compound, symmetry, system, theory, result
MoN, I4/mmm, on the lattice of CrN, PBEsol, mean distance to the nearest neighbour 2.029 Å; mean distance from the Mo site to its 6 nearest neighbours 2.035 Å
Y4Rh4PbSi3, "I4mm, tetragonal", -, OFR2, calculated band gap 0.00 eV
InGaAl2N4, I-4, +1.5% biaxial strain in the (001) plane, MS0, calculated smallest direct gap 2.340 eV
Ir2AgAuSn8, I4/mmm, +6.75% shear strain between [001] and [100], MACE-MPA-0 (machine-learned potential), lowest optical phonon at the zone centre (negative if imaginary) 51.99 cm⁻¹